With ωB97X-D3(BJ), we obtain for the transition state of the gas-phase ligand exchange Ta(N(CH3)2)5 + SiH2Cl2 → TaH(N(CH3)2)4 + SiHCl2N(CH3)2 (singlet path, step 2 of 2) a length of the Ta–N bond that is cleaved in the reaction of 2.32 Å, a MBO of the Ta–N bond that breaks in the reaction of 0.42, a length of the Si–H bond that is cleaved in the reaction of 1.60 Å, a MBO of the Si–H bond that breaks in the reaction of 0.52, a d(Ta–H) for the bond formed by the reaction of 1.93 Å and a Ta-H MBO (bond formed on reaction) of 0.38.

With r2SCAN+rVV10, we obtain for the reaction SbH3(g) → SbH2* + H* (dissociative adsorption) at the two atoms of one dimer (bare As and bare As) on clean (001) surface of GaAs in the c(4×4)β structure (the dimer is the middle one of its block, 1.28 nm² cell) (remark: this method missed its lab check on barriers) an Ea from the adsorbed state of 1.37 eV, an ETS relative to separated reactants of 1.05 eV and a maximum uphill energy along the reaction pathway, from any state to any later one of 1.37 eV.

Calculations on an O atom (bonded to 2 Ga and 1 Zn; 2.92 Å from the defect) at an O vacancy (charge +2; the missing O was bonded to 3 Ga; nearest metals Ga at 2.4 Å, Ga at 2.8 Å, Ga at 2.9 Å, Ga at 3.2 Å and Ga at 3.3 Å) in amorphous In-Ga-Zn oxide (In:Ga:Zn = 1:4:1) with r2SCAN meta-GGA (remark: not checked against measurements; a learned potential made the glass; includes a lasting rearrangement of the glass; without the cell's charged background, about 0.2 eV higher per unit of positive charge; with the core hole its sign may differ) yield an initial-state O 1s core-level binding energy shift relative to the O average in the defect-free film of -0.21 eV and a defect-induced initial-state shift in the O 1s binding energy of the same atom of 0.11 eV.

With r2SCAN ΔSCF on r2SCAN+rVV10 geometries, we obtain for a Ga atom (in a molecule with no bond to the surface; bonded to 3 C) of intact adsorbed GaEt3 on clean Rh(111) surface (coverage 1.01 per nm²) (remark: not checked against measurements; at best metastable, as a reacted form is lower) an initial-state part of the Ga 2p3/2 shift (relative to Ga bonded to 3 C in gaseous GaEt3, after adding the adsorbate-free surface's work function) of 1.66 eV.

With LAK on r2SCAN geometries, we obtain for an O atom (bonded to 2 Ga and 1 Zn; 3.17 Å from the defect) at interstitial H (charge -1; as a hydroxyl; nearest metals Zn at 2.3 Å, Ga at 2.3 Å, Ga at 2.4 Å, Ga at 2.7 Å and Ga at 3.0 Å) in amorphous Ga-Zn oxide (Ga:Zn = 5:1) (remark: such values missed their lab check; a learned potential made the glass; metals trap two of the electrons; includes a lasting rearrangement of the glass) a C_Q(¹⁷O) of 2.54 MHz.

With HSE06 hybrid DFT, we obtain for N on O's site near the interface of amorphous Al2O3 on amorphous InGaZn4O7 (0.0 Å into the amorphous Al2O3 from interface 1, at a site bonded to 2 Al + 2 Zn) (remark: one site in one model) a net spin magnetic moment in charge state +3 of 0.00 μ_B, a minimum bond length at the N atom (N–O bond), charge state +3 of 1.219 Å and an intrinsic atomic orbital charge, N atom, q = +3 of -0.19 e.

With optB88-vdW//rev-vdW-DF2, we obtain for the reaction Al(CH3CH(CH2)CH3)3I* → Al(CH3CH(CH2)CH3)2I* + CH3CH(CH2)CH3* on Al/Cu-terminated η2-CuAl(001) (axes b < c < a) (remark: the same calculation in rev-vdW-DF2 missed its lab check; no saddle was found on the path) a maximum energy along the proposed reaction path, relative to the adsorbed reactant of 0.51 eV.

With DD-PBE0 on HSE06 geometries, we obtain for C on N's site next to Ga on Al's site in wurtzite AlN (space group P63mc) (charge 0, spin 1/2, about C1 symmetry, nucleus: Ga with 1 C at 1.93 Å and 3 N at 1.95 to 1.96 Å, part of the defect, 1.93 Å from the atom with the most spin) an e²qQ/h for ⁶⁹Ga of -26.4 MHz and a site spin magnetisation (Voronoi-cell integration) of -0.002 electrons.

With r2SCAN+rVV10, we obtain for initially bare Nb(110), after adsorbing 9.8 N per nm² (0.92 nm² cell) (remark: a rebuilt layer, which a real surface needn't reach) an initial-state mean Bader charge of the surface niobium atoms that go on to bond 1 added N of 0.05 e, a mean Bader charge of surface Nb bonded to 1 added N, after modification of 0.33 e, a mean interatomic distance, prior to modification, along the Nb–Nb back bonds that stay intact, for surface Nb binding 1 added N of 2.845 Å and a mean interatomic distance along intact Nb–Nb back bonds in the modified surface, for surface Nb binding 1 added N of 2.931 Å.

Calculations on an O atom (bonded to 4 In at 2.10 to 2.55 Å) in amorphous In-Zn oxide (In:Zn = 5:1) (defect-free, quenched sample 3) with LAK on r2SCAN geometries (remark: such values missed their lab check; a learned potential made the glass) yield a C_Q(¹⁷O) of 2.76 MHz.

With HSE06 on r2SCAN geometries, we obtain for a Ga atom (bonded to 4 O; to 5 O without the defect; 2.33 Å from the defect) at an O vacancy (charge +2; the missing O was bonded to 2 In and 2 Ga; nearest metals Ga at 2.3 Å, Ga at 2.3 Å, In at 2.4 Å, In at 2.4 Å and In at 3.6 Å) in amorphous In-Ga-O with In:Ga = 2:1 (remark: such values missed their lab check; a learned potential made the glass) a C_Q (e²qQ/h) of ⁷¹Ga of 20.2 MHz.

With HSE06 hybrid DFT, we obtain for a defect pair of Sr on the Hf site and W on the Hf site in monoclinic HfO₂ (in its lowest form at each charge) (remark: the supercell may bias an open shell's anisotropy; not checked against measurements) a lowest diagonal component of the elastic dipole tensor in its principal axes, for charge state -1 and a Fermi level at the valence band edge (positive if it swells the crystal) of 5.7 eV, an intermediate principal value of the force dipole tensor (elastic dipole, positive for dilation of the crystal) in the -1 charge state, EF at the valence band top of 10.7 eV and a largest elastic dipole eigenvalue at charge -1, Fermi energy at the valence-band maximum (positive if the lattice expands) of 16.4 eV.

With r2SCAN with a full core hole, we obtain for an O atom (neighbours Zn at 1.91 Å (which has 4 O), Zn at 1.92 Å (4 O), Zn at 1.98 Å (4 O), Zn at 2.07 Å (4 O)) in amorphous multicomponent oxide with In, Ga and Zn cations in a mole ratio of 2:1:3 (defect-free, quenched sample 4, 1 eV broadening, energy scale calibrated to ZnO's measured peak) (remark: not checked against measurements; a learned potential made the glass) an oxygen K-edge photoabsorption cross section at peak 1 of 3 of 1.09 Mb, a σ_abs at O K-edge peak 2 of 3 of 0.87 Mb and a σ_abs at the 3rd of 3 O K-edge peaks of 0.56 Mb.

Calculations on an In atom (bonded to 5 O; 2.24 Å from the defect) at an O vacancy (charge +2; the missing O was bonded to 1 In and 2 Zn; nearest metals In at 2.2 Å, Zn at 2.7 Å, Zn at 2.8 Å, Zn at 2.8 Å and Zn at 3.0 Å) in amorphous multicomponent oxide with In, Ga and Zn cations in a mole ratio of 5:1:6 with HSE06 on r2SCAN geometries (remark: such values missed their lab check, which had only other elements; a learned potential made the glass; includes a lasting rearrangement of the glass; the sign means little, as η is near 1) yield a quadrupole coupling constant C_Q of ¹¹⁵In of 320 MHz.

Calculations on tungsten-doped rutile GeO₂ (P42/mnm), 2.08% Ge-site substitution, 7.5×10²⁰ cm⁻³ (periodic array of neutral dopants, at the undoped r2SCAN lattice, site symmetry mmm, no spin-orbit coupling) with TASK on r2SCAN geometries (remark: not checked against measurements; another form is close in energy, and other methods may prefer it) yield a ratio of doped to pristine conduction band velocity where EF would lie with one electron per dopant, corrected for the array's zone folding of 0.98, a spectral weight of the unfolded conduction band at the hypothetical EF for n = N_dopant of 97 %, a W character of the conduction band at the Fermi level corresponding to one electron per dopant of 0.3 % and a projection of the pristine host conduction band onto the atom the dopant replaces, at the Fermi energy assuming one electron per dopant of 1.2 %.

With LAK with a full core hole on r2SCAN geometries, we obtain for an O atom (neighbours In at 2.15 Å (which has 6 O), In at 2.16 Å (5 O), In at 2.22 Å (6 O), Zn at 2.39 Å (5 O)) in amorphous In-Zn-O with In:Zn = 2:1 (defect-free, quenched sample 5, 1 eV broadening, energy scale calibrated to ZnO's measured peak) (remark: not checked against measurements; a learned potential made the glass) an oxygen K-edge photoabsorption cross section at peak 1 of 3 of 1.01 Mb, a σ_abs at O K-edge peak 2 of 3 of 0.67 Mb and a σ_abs at the 3rd of 3 O K-edge peaks of 0.44 Mb.

Calculations on an ordered monolayer of the sulfonic acid C6H6O3S (R-SO3H → RSO3* + H*, R = phenyl, H* on a surface anion) on clean h-La₂O₃(0001) surface (3.74 molecules per nm², 2 per cell) with rev-vdW-DF2 (remark: this kind of calculation missed its lab check; such tilts were far too large; includes a rearrangement of the surface) yield an avg. tail tilt vs. surface normal of 23 degrees.

With HSE06 at r2SCAN's lattice, we obtain for a defect pair of Mn on the Ga site and P on the N site in wurtzite GaN (charge +2, C3v symmetry, local vibrational mode: the 2nd highest of 2, 2-fold degenerate, in a phonon gap) (remark: its lab check passed, but had no case like this) a ν_harm of 422 cm-1.

With HSE06 hybrid DFT, we obtain for Hf on Al's site next to interstitial H in θ-Al2O3 (space group C2/m) (charge +1, spin 1/2, on the Al site with 6 O at a mean 1.93 Å, about Cs symmetry, nucleus: Hf with 6 O at 2.02 to 2.22 Å and 1 H at 2.48 Å, part of the defect, 2.48 Å from the atom with the most spin) (remark: hardly checked against measurements for such a metal; this charge is never the stable one; the orbital term is left out, and may be large; the isotropic part lacks core polarization) an A_iso(¹⁷⁷Hf) of 124 MHz and an axial part (A∥ − A_iso)/2 of the ¹⁷⁷Hf hyperfine tensor of 7.47 MHz.

With G0W0@ωB97X-D3(BJ)//ωB97X-D3(BJ), we obtain for gaseous AgCl(NH3) (name: amminechlorosilver) (remark: not checked against measurements) an electron binding energy of occupied level 1, numbered downward from the highest with degenerate levels taken together of 9.2 eV, an electron binding energy of occupied level 2, numbered downward from the highest with degenerate levels taken together of 9.5 eV, an electron binding energy of occupied level 3, numbered downward from the highest with degenerate levels taken together of 11.6 eV, an electron binding energy of occupied level 4, numbered downward from the highest with degenerate levels taken together of 12.1 eV, an electron binding energy of occupied level 5, numbered downward from the highest with degenerate levels taken together of 15.0 eV and an electron binding energy of occupied level 6, numbered downward from the highest with degenerate levels taken together of 19.0 eV.

Calculations on SiI₂ adsorbed at 13.4 Si nm⁻² precoverage on the Ni-terminated δ-Ni₂Si(100) surface (axes b<a<c) (1.05 nm² cell) with RPBE//rev-vdW-DF2 (remark: the same calculation in rev-vdW-DF2 missed its lab check on clean surfaces; the surface itself rearranges) yield a ΔE_ads (negative for stable adsorption) of -1.41 eV.

With LAK on r2SCAN geometries, we obtain for an O atom (bonded to 1 In and 3 Zn; 3.85 Å from the defect) at an O vacancy holding one H (charge -1; as H on metal; the missing O was bonded to 2 In and 2 Zn; nearest metals In at 1.9 Å, Zn at 2.1 Å, Zn at 2.1 Å, In at 2.2 Å and Zn at 3.5 Å) in amorphous In-Zn oxide (In:Zn = 1:2) (remark: such values missed their lab check; a learned potential made the glass; it may ionize in a larger cell; metals trap two of the electrons, and in HSE06 such forms are almost never as stable as charge +1) a C_Q(¹⁷O) of -0.77 MHz.

With harmonic transition-state theory on rev-vdW-DF2, we obtain for the reaction Si2H6* → 2 SiH3* on Ir(111) precovered with 3.1 acac per nm² (1.61 nm² cell, acac: acetylacetonate) (remark: this method missed its lab check on clean surfaces' barriers; a bond is so stretched that an adsorbate may be little more than its pieces; the layer rearranges into a higher form than its reference, and a lower one may exist; the layer has a lower arrangement that the search missed; the search may have missed a lower arrangement of the layer; the path may rise further; only an estimate, as no saddle converged) a lg(k_rev/s⁻¹) at 300 °C, site-normalised, unit coverages of -18.7.

Calculations on the SiH₃CH₃ adsorbate on a CoSi(100) slab with Co/Si termination and 1.9 preadsorbed C5H5 per nm² (1.56 nm² cell) with rev-vdW-DF2 (remark: it may split as it lands) yield a net atoms-in-molecules (AIM) charge of the adsorbate of -0.07 e, an adsorption-induced work function change of -0.03 eV and a highest harmonic vibrational frequency of the adsorbate of 3014 cm-1.

With r2SCAN on HSE06 geometries, we obtain for Ga on Zr's site in monoclinic ZrO2 (space group P21/c) (charge +2, spin 3/2, about C1 symmetry, nucleus: Zr with 7 O at 2.02 to 2.29 Å, 2.29 Å from the atom with the most spin) (remark: a lower, rearranged state exists; the isotropic part lacks core polarization; in a test radical the isotropic part was over 25% off the all-electron value) a ⁹¹Zr anisotropic hyperfine coupling constant b (A∥ = a + 2b) of -0.32 MHz.

Calculations on a bcc Mo bicrystal with Ca at its Σ3 (110) twist boundary (one solute atom per 0.84 nm²) with DFT (PBEsol) (remark: only its sign in r2SCAN was checked against measurements) yield a Δ(2γ_int) per solute atom in the Rice-Wang model, solute in the as-cleaved position (negative = embrittling) of -3.19 eV.

With rev-vdW-DF2, we obtain for an ordered monolayer of the carboxylic acid C12H24O2 (R-COOH → RCOO* + ½ H2, R = undecyl) on bare Ni(111) (3.85 molecules per nm², 1 per cell) (remark: this kind of calculation missed its lab check) an adlayer thickness from the outermost atom of the uncoated surface to that of the adsorbates, disregarding hydrogen of 12.8 Å.

Calculations on an O atom (bonded to 4 Zn at 1.86 to 2.04 Å) in amorphous In-Zn oxide (In:Zn = 1:3) (defect-free, quenched sample 7) with r2SCAN with semicore states (remark: such values missed their lab check; a learned potential made the glass) yield a C_Q(¹⁷O) of 1.67 MHz.

Calculations on Mo on In's site next to interstitial O in bixbyite In2O3 (space group Ia-3) (charge 0, spin 1/2, on the In site with 6 O at a mean 2.19 Å, about C1 symmetry, nucleus: In with 6 O at 2.13 to 2.24 Å, 3.42 Å from the atom with the most spin) with HSE06 hybrid DFT yield an e²Qq/h of ¹¹⁵In of 129 MHz, an electric field gradient asymmetry parameter of 0.73, a site spin magnetisation (Voronoi-cell integration) of 0.007 electrons, a local s-channel spin population (PAW-sphere projection) of 0.006 electrons and an atomic p spin population ρp (PAW sphere) of 0.003 electrons.

With rev-vdW-DF2, we obtain for the reaction SiCl4* → SiCl3* + Cl* on Si-terminated PtSi(011) (axes b < a < c) precovered with 5.1 Cl per nm² (1.58 nm² cell) (remark: this method missed its lab check on clean surfaces' barriers; the surface itself rearranges; the layer rearranges into a higher form than its reference, and a lower one may exist; the barrier may be too high, as the path starts above the reactants' lowest state) a reverse activation barrier from the separately adsorbed products of 0.70 eV.

Calculations on an SnS-type monolayer of SnSe (at -2% biaxial strain, in a form that is relaxed from a start with the two planes slid opposite ways, and the metals close together between the chalcogens, on the polar form's lattice) with DFT (PBEsol) (remark: not checked against measurements; the gap closes, so it's sensitive to the k-mesh; it has no polar well) yield an energy relative to the polar phase of 307.39 meV per 4-atom cell.

Calculations on the reaction O-SiH2Me* + H2O → O-SiHMe(OH)* + H2 (co-reactant's ligand exchange; following O-H* + SiH3Me → O-SiH2Me* + H2; the grafted Si is bonded to one O of the surface) on amorphous SiO2 with 4.1 OH per nm² (1.45 nm² cell) with rev-vdW-DF2//r2SCAN+rVV10 (remark: r2SCAN+rVV10 missed its lab check on barriers; one patch of a glass that a learned potential made) yield an activation energy Ea measured from the adsorbed state of 1.23 eV, a TS energy relative to isolated reactants of 0.58 eV and a backward activation energy from the adsorbed product complex of 1.83 eV.